amorphous In-Ga oxide (In:Ga = 2:1), O atom (bonded to 3 In and 1 Ga; 2.94 Å from the defect) at an O vacancy holding one H (charge +1; as H on metal; the missing O was bonded to 4 In; nearest metals In at 2.1 Å, In at 2.1 Å, In at 2.4 Å, In at 2.5 Å and Ga at 3.4 Å) by HSE06 on r2SCAN geometries (remark: such values missed their lab check; a learned potential made the glass) -> ¹⁷O quadrupolar coupling constant C_Q 3.44 MHz
reaction Si₂H₆* + I* → SiH₃SiH₂* + HI* on Mo(321) precovered with 5.4 I per nm², surface cell area 1.11 nm² by r2SCAN+rVV10//rev-vdW-DF2 (remark: not checked against measurements; the layer rearranges into a higher form than its reference, and a lower one may exist; an adsorbed state may be short-lived; it may split as it lands; an adsorbate has partly split) -> ΔE of reaction with adsorbates at infinite separation 0.38 eV
HfZrO4 (space group Pc), Ag on Hf's site, net spin 0 μB at charge -1 and 1 μB at charge -2 by DD-r2SCAN (remark: such values missed their lab check) -> emission FWHM at 0 K for electron capture in charge state -1 0.61 eV
amorphous In-Zn oxide (In:Zn = 1:2), Zn atom (bonded to 4 O; to 5 O without the defect; 3.95 Å from the defect) at an O vacancy holding one H (charge -1; as H on metal; the missing O was bonded to 2 In and 2 Zn; nearest metals Zn at 1.9 Å, In at 2.1 Å, Zn at 2.4 Å, In at 2.5 Å and Zn at 2.9 Å) by r2SCAN meta-GGA (remark: such values missed their lab check; a learned potential made the glass; it may ionize in a larger cell; metals trap two of the electrons, and in HSE06 such forms are almost never as stable as charge +1; includes a lasting rearrangement of the glass) -> QCC C_Q for Zn-67 21.9 MHz, EFG asymmetry parameter η 0.54
a-In–Ga–Zn–O with cation ratio In:Ga:Zn = 3:2:1, O atom (bonded to 1 In and 2 Ga; 3.00 Å from the defect) at an O vacancy holding one H (charge +1; as H on metal; the missing O was bonded to 1 In, 1 Ga and 1 Zn; nearest metals Ga at 1.8 Å, In at 2.1 Å, Zn at 2.3 Å, Ga at 3.1 Å and In at 3.7 Å) by HSE06 on r2SCAN geometries (remark: such values missed their lab check; a learned potential made the glass) -> ¹⁷O quadrupolar coupling constant C_Q 5.77 MHz
Ge₄SeS₃ (space group P1̄), interstitial Ti, ordered alloy phase, element-referenced titanium chemical potential: 0 eV by r2SCAN+rVV10 with HSE06 band edges (remark: a lower state may be missing; not checked against measurements) -> E_f(q = +4, E_F = E_VBM) -2.01 eV, E_f(q = +3, E_F = E_VBM) -1.86 eV, E_f(q = +1, E_F = E_VBM) -0.40 eV, E_f(q = -1, E_F = E_VBM) 1.83 eV, E_f(q = -2, E_F = E_VBM) 3.21 eV
clean p(2×2)-reconstructed Ge(100) surface with asymmetric dimers, band of the antisymmetric C-H stretch of CH3 bonded to N (the higher in wavenumber of 2 such; 11 modes per cell) at the reacting site after the step Hf(NMe2)4 → Hf(NMe2)3* + NMe2*, cell area 1.3 nm² by DFT (PBEsol) (remark: not checked against measurements; another conformer than in r2SCAN+rVV10; the product may have lower forms) -> infrared band strength per cell for out-of-plane polarisation 34 km/mol
MoSi2 (space group I4/mmm), cleavage through a sheet of C on Si sites in the (001) plane, C11b structure, 2.44 C per nm² or 1 per 4 primitive cells of the plane, neutral cell, cut between atomic planes 1.33 Å apart, with Si outermost on both sides by r2SCAN meta-GGA -> traction at a rigid opening displacement of 0.25 Å 24.4 GPa, traction at a rigid opening displacement of 0.45 Å 30.4 GPa, traction at a rigid opening displacement of 0.56 Å 31.1 GPa, traction at a rigid opening displacement of 0.65 Å 30.7 GPa, traction at a rigid opening displacement of 0.9 Å 27.1 GPa, traction at a rigid opening displacement of 1.4 Å 15.1 GPa
a-In–Ga–Zn–O with cation ratio In:Ga:Zn = 4:1:1, 12 O atoms (those within 4 Å of the defect) at interstitial H (charge -1; as H on metal; nearest metals In at 1.8 Å, Zn at 2.0 Å, In at 2.6 Å, Ga at 3.0 Å and Ga at 3.2 Å) by r2SCAN meta-GGA (remark: not checked against measurements; a learned potential made the glass; usually not the lowest form at this charge; without the cell's charged background, about 0.2 eV higher per unit of positive charge) -> average O 1s XPS binding-energy shift (initial-state approximation, referenced to the same atoms without the defect) 0.04 eV
thermal (non-plasma) ALD of TiSi₂ on the Si/Ti-terminated C54-TiSi₂(131) surface (lattice axes a < b < c), Ti(CH₃)Cl₃ first, then SiHCl₃, then H₂, doses: 10 Pa for 2 s then 100 Pa for 10 s then 100 Pa for 10 s, with 5 s purges by a mean-field microkinetic model on optB88-vdW//rev-vdW-DF2 (worse than guessing on published processes) (remark: this model missed its lab check; growth from the precursor alone may be false; the model has no sink for the precursor's carbon, so any that stays limits growth; some by-products' volatility is assumed; saturation is unsure, as dense layers rebuild the surface; near this end, the outcome rests on a by-product's vapour pressure, which is very unsure; near this end, the cycles swing, perhaps falsely, and their mean is taken) -> lower limit of the ALD temperature window (scanned from 50 to 400 °C) 275 °C
amorphous Ga-Zn-O with Ga:Zn = 1:2, Ga atom (bonded to 4 O; 3.74 Å from the defect) at interstitial H (charge -1; as H on metal; nearest metals Zn at 1.7 Å, Ga at 1.8 Å, Ga at 2.7 Å, Zn at 2.8 Å and Zn at 3.0 Å) by r2SCAN meta-GGA (remark: such values missed their lab check; a learned potential made the glass; usually not the lowest form at this charge; includes a lasting rearrangement of the glass; the sign means little, as η is near 1) -> C_Q(⁷¹Ga) 14.3 MHz, EFG asymmetry parameter η 0.90
fluorinated ZnO(101̄0) surface of wurtzite, 11.9 F per nm², surface Zn atom (bonded to 2 O and F, and to Cl of the adsorbate; 1.2 Å below the adsorbate-free surface's top heavy atom) beside reacted SiMe3Cl (split into C3H9Si (on F) and Cl (on Zn)), adsorption density 0.75 nm⁻² by r2SCAN on r2SCAN+rVV10 geometries (remark: the surface is metastable, as it has a lower form; other products may be lower) -> ground-state partial charge on Zn from Bader analysis 1.32 e, final-state partial charge on Zn from Bader analysis, including the charge of the core hole 1.89 e
the gas-phase dissociative electron attachment e⁻ + CoCp(CO)(CNMe) → CoCp(CO)⁻ + CNMe, CNMe: methyl isocyanide by ωB97M-V//ωB97X-D3(BJ) (remark: not checked against measurements; the double hybrid and the other functionals disagree; spin-contaminated) -> thermochemical onset at 0 K 0.32 eV
TiAlN2 (space group I41/amd), Cl trapped at a vacancy of N, Cl next to 3 Al and 3 Ti and 2 N by r2SCAN meta-GGA -> lowest of the three local vibrational mode energies of Cl (host atoms fixed) 37 meV, intermediate ħω of the three localized Cl modes in a rigid host lattice 44 meV, energy of the highest of the three local vibrational modes of Cl in a frozen host lattice 52 meV
SiH3OCH3 adsorbed on Si-terminated ZrSi2(021) (axes c < a < b) by detailed balance with unit sticking on r2SCAN+rVV10//rev-vdW-DF2 (remark: the same calculation in rev-vdW-DF2 missed its lab check on binding energies) -> desorption rate constant at 200 °C, log10(k/s⁻¹) 7.7, desorption rate constant at 300 °C, log10(k/s⁻¹) 9.5, desorption rate constant at 400 °C, log10(k/s⁻¹) 10.8
gaseous V(O)H3, name: trihydridooxovanadium by G0W0@ωB97X-D3(BJ)//ωB97X-D3(BJ) (remark: not checked against measurements) -> vertical ionization energy from occupied level 1 (counted from the HOMO, degenerate levels as one) 12.0 eV, vertical ionization energy from occupied level 2 (counted from the HOMO, degenerate levels as one) 12.6 eV, vertical ionization energy from occupied level 3 (counted from the HOMO, degenerate levels as one) 13.8 eV, vertical ionization energy from occupied level 4 (counted from the HOMO, degenerate levels as one) 14.0 eV, vertical ionization energy from occupied level 5 (counted from the HOMO, degenerate levels as one) 29.1 eV